formula; space group; case; method; remark; result
sphalerite-structure GaN:(Sr,Zr) with 8.33 at.% Sr and 8.33 at.% Zr relative to all cations; -; unstressed, disorder represented by a single Ga40Sr4Zr4N48 quasirandom cell; DFT-LDA; the same calculation in HSE06 missed its lab check; calculated band gap (counting any defect levels) 1.42 eV
indium gallium zinc oxide (InGaZnO4); P2/m, #10; N incorporated on the O sublattice neighboring a Zn-on-Ga antisite, Ga and Zn ordered in rows, charge +3, C1 symmetry, local vibrational mode: the highest of 3; r2SCAN meta-GGA; its lab check passed, but had no case like this; "harmonic wavenumber 1092 cm-1; harmonic wavenumber (¹⁵N in place of ¹⁴N at the defect's N) 1069 cm-1"
Ge dangling bond with two Ge back bonds and one O back bond near the Ge(001)/SiO2 interface after F addition; -; 0.6 Å from interface 1 on the Ge side; HISS; "one site in one model; the site was built around H, so may be tight; a lower structure may be missing; not checked against measurements"; "passivation reaction energy (negative if exothermic) exchanging atoms with F2 molecules (Fermi level at mid-gap of Ge) -4.21 eV; passivation reaction energy (negative if exothermic) from HF, releasing 1/2 H2 (Fermi level at mid-gap of Ge) -1.17 eV"
copper (Cu); Fm-3m, #225; substitutional S, 108-atom host supercell; r2SCAN meta-GGA; not checked against measurements; site preference energy (by which it's more stable than interstitial S, with any replaced atom going to the bulk) 2.01 eV
elemental silicon (Si); Fd-3m, #227; under uniaxial tension along [110], all other stress components relaxed; r2SCAN meta-GGA; -; "distance between the Si-Si neighbours that the load stretches most (at 0% tensile strain) 2.356 Å; distance between the Si-Si neighbours that the load stretches most (at 1% tensile strain) 2.365 Å; distance between the Si-Si neighbours that the load stretches most (at 2.5% tensile strain) 2.378 Å; distance between the Si-Si neighbours that the load stretches most (at 5% tensile strain) 2.403 Å; distance between the Si-Si neighbours that the load stretches most (at 7.5% tensile strain) 2.429 Å; distance between the Si-Si neighbours that the load stretches most (at 10% tensile strain) 2.456 Å"
gas-phase dissociation AlEt2Cl⁻ → AlEtCl + C2H5⁻; -; -; ωB97M-V//ωB97X-D3(BJ); not checked against measurements; dissociation energy at 0 K 3.87 eV
the reaction SiCl2CH2CHCH2* → CH2CHCH2* + SiCl2* on Si-terminated NiSi2(111); -; -; harmonic transition-state theory on rev-vdW-DF2; this method missed its lab check on barriers; "log10 of the forward rate constant in s⁻¹ (200 °C) 1.4; log10 of the forward rate constant in s⁻¹ (300 °C) 3.6; log10 of the forward rate constant in s⁻¹ (400 °C) 5.2; log10 of the backward rate constant in s⁻¹ (300 °C, per site at unit coverages) 7.7"
sodium–chlorine neutral-atom pair in isolation; -; lowest-energy electronic solution found; scalar-relativistic r2SCAN; -; "energy of the next electron configuration found above the lowest (0.125 Å apart) 0.53 eV; energy of the next electron configuration found above the lowest (0.25 Å apart) 0.71 eV; energy of the next electron configuration found above the lowest (0.3 Å apart) 0.05 eV; energy of the next electron configuration found above the lowest (0.4 Å apart) 0.22 eV; energy of the next electron configuration found above the lowest (0.45 Å apart) 0.44 eV"
2H-MoS2; P63/mmc; F on S's site next to interstitial H, 2H polytype, at the measured lattice, charge 0, atom: S with 3 Mo at 2.39 to 2.41 Å, 3.7 Å from the defect; PBEsol ΔSCF on r2SCAN geometries; such values missed their lab check, which had only other elements; core-level S 2p binding-energy shift (relative to the perfect crystal) -0.13 eV
CH3N(C)CH/W(110) adsorption system; -; -; rev-vdW-DF2; -; "shortest bond from adsorbate C to surface W 2.08 Å; shortest bond from adsorbate N to surface W 2.22 Å; longest C-N bond length within the adsorbate 1.47 Å; C-H bond length within the adsorbate 1.10 Å"
CH2C(OH)CHCO/Rh(111) adsorption system; -; -; r2SCAN+rVV10//rev-vdW-DF2; "the same calculation in rev-vdW-DF2 missed its lab check on binding energies; the slab's lower magnetic state isn't used"; "harmonic free energy of adsorption at 10 Pa (200 °C) -2.07 eV; harmonic free energy of adsorption at 10 Pa (300 °C) -1.75 eV; harmonic free energy of adsorption at 10 Pa (400 °C) -1.44 eV"
electron-induced dipolar dissociation of gaseous SF4Cl into Cl⁻ and SF4⁺; -; -; ωB97M-V//ωB97X-D3(BJ); not checked against measurements; thermochemical threshold energy at 0 K 8.32 eV
polar o-phase (Pca21) Hf0.5Zr0.5O2 (111) film with 5 layers of metal ions and vacuum on both sides; -; polar axis c, Hf and Zr in alternate planes, with 1 × (O replaced by N on the positive face and O replaced by F on the negative face) per 45 Å² cell; r2SCAN+rVV10; not checked against measurements; "spacing between cation layers 1 and 2 (counted from the polarization's positive face) 2.918 Å; spacing between cation layers 2 and 3 (counted from the polarization's positive face) 2.952 Å; spacing between cation layers 3 and 4 (counted from the polarization's positive face) 2.954 Å; spacing between cation layers 4 and 5 (counted from the polarization's positive face) 2.937 Å"
hexagonal cadmium(II) selenide; -; Si interstitial; G₀W₀@r2SCAN + r2SCAN+rVV10 relaxation energies; "a lower state may be missing; spin-orbit coupling matters here, and is left out; not converged with the cell's size; not checked against measurements"; transition level above valence band (+2/0) 1.58 eV
gaseous [Cd(OMe)2]2; -; -; PBE0-D3(BJ); -; "shortest Cd-O distance (centre to ligand) 1.992 Å; longest Cd-O distance (centre to ligand) 2.171 Å; intrinsic atomic orbital charge on the central Cd 1.45 e; Bader charge on the central Cd 1.26 e; distance between the two central atoms 3.341 Å"
amorphous HfO2 film surface with an areal OH density of 6.7/nm²; -; reaction Ru(PhEt)(Et-chd) → Ru(PhEt)* + Et-chd (Ru(PhEt)(Et-chd) = (1-ethyl-1,4-cyclohexadiene)(ethylbenzene)ruthenium), 1.19 nm² periodic slab, gas held at 10 Pa; transition-state theory on optB88-vdW//r2SCAN+rVV10; "r2SCAN+rVV10 missed its lab check on sticking probabilities; a higher saddle may lie on the way; a lower path may exist; a structure isn't fully relaxed; crowded by its periodic images; one patch of a glass that a learned potential made; the saddle may be that of another motion; with estimated vibrations"; "log10 of the net rate per site in s⁻¹, ignoring competing reactions (150 °C) -17.4; log10 of the net rate per site in s⁻¹, ignoring competing reactions (250 °C) -12.8; log10 of the net rate per site in s⁻¹, ignoring competing reactions (350 °C) -11.1; log10 of the net rate per site in s⁻¹, ignoring competing reactions (450 °C) -9.9"
amorphous Si3N4 with 4.3×10¹⁴ cm⁻² NH2 and 4.3×10¹⁴ cm⁻² NH; -; "reaction Ru(tmm)(CO)3 → Ru(tmm)(CO)2* + CO (Ru(tmm)(CO)3 = tricarbonyl(trimethylenemethane)ruthenium) at a full inhibitor layer of benzotriazole (bound by benzotriazole + NH2* → C6H4N3* + NH3; 3.4 per nm²), less one molecule per cell,, in-plane cell area 1.16 nm²"; r2SCAN+rVV10; "not checked against measurements; an unconfirmed saddle; its edge-sharing tetrahedra may be unusually reactive; one patch of a glass that a learned potential made; the slab has a lower form"; "transition-state energy (relative to the separated reactants) 1.18 eV; activation barrier (from the adsorbed state) 1.92 eV; shift of the transition-state energy by the inhibitor (inhibited less uninhibited surface, each at its best site) 0.26 eV"
crystalline InGaZnO4 (R3m) at a substitutional La doping level of 3.1×10²¹/cm³ (In-site fraction 25%); -; Ga and Zn ordered into separate layers, periodic impurities in the neutral charge state, lattice vectors from r2SCAN before doping, SOC off; LAK on r2SCAN geometries; not checked against measurements; number of free carriers per dopant in the host's bands 0.00
amorphous Ta2O5 film surface with an areal OH density of 4.7/nm²; -; "HfCl4 adsorbed on a full inhibitor layer of aniline (bound by aniline + OH* → C6H6N* + H2O; 3.9 per nm²), in-plane cell area 1.27 nm²"; transition-state theory on optB88-vdW//r2SCAN+rVV10; "not checked against measurements; one patch of a glass that a learned potential made; the slab has a lower form; with estimated vibrations"; "Arrhenius activation energy of molecular desorption (250 °C) 0.70 eV; log10 of the rate constant of molecular desorption in s⁻¹ (150 °C) 9.1; log10 of the rate constant of molecular desorption in s⁻¹ (250 °C) 10.7; log10 of the rate constant of molecular desorption in s⁻¹ (350 °C) 11.8"
gas-phase reaction AsMe2(OtBu) → AsMe2 + OtBu; -; -; CCSD(T)//PBE0-D3(BJ); not checked against measurements; bond dissociation enthalpy at 298 K 310.2 kJ/mol
a-InZnO (In:Zn = 5:1); -; "In atom (bonded to 6 O; 3.69 Å from the defect) at interstitial H (charge -1; as H on metal; nearest metals In at 2.0 Å, In at 2.0 Å, In at 2.7 Å, In at 3.1 Å and In at 3.2 Å)"; r2SCAN meta-GGA; "not checked against measurements; a learned potential made the glass; usually not the lowest form at this charge; includes a lasting rearrangement of the glass; without the cell's charged background, about 0.2 eV higher per unit of positive charge; with the core hole its sign may differ"; "initial-state In 1s binding-energy shift (relative to its element's mean in the defect-free film) 0.12 eV; initial-state In 1s binding-energy shift (relative to the same atom without the defect) -0.03 eV"
3C-SiC (F-43m) with Ga on 1.56% of the C sites (7.6×10²⁰ cm⁻³); -; periodic array of neutral dopants, at the undoped r2SCAN lattice, no spin-orbit coupling; TASK on r2SCAN geometries; not checked against measurements; "band velocity relative to the undoped band's (corrected for the array's band folding, valence band, at the level that one hole per dopant would reach) 0.87; spectral weight kept by the unfolded band (valence band, at the level that one hole per dopant would reach) 78 %; share of the band on Ga (valence band, at the level that one hole per dopant would reach) 0.9 %; share of the band on the replaced atom before doping (valence band, at the level that one hole per dopant would reach) 1.1 %"
first intermediate in the aqueous cleavage of the Si-O bond of SiF3-OB(OH)2 (a cluster model of borosilicate glass) by H3PO4; -; "3 further explicit waters, etchant at 1 mol/L, associative path; at this point: adduct"; B3LYP-D4/C-PCM; -; Si-O distance (bond to the leaving group) 1.651 Å
wurtzite Al0.75Sc0.25N with silicon substituted on 6.25% of cation sites and a compensating cation-vacancy concentration of 2.08% of cation sites; -; (0001) monodomain film, in-plane biaxial strain 0%, a single quasi-random Al32Sc12Si3N48 configuration; GGA-PBEsol; the same calculation in r2SCAN+rVV10 missed its lab check; piezoelectric constant d33,f of a clamped film (along its normal) 10.90 pm/V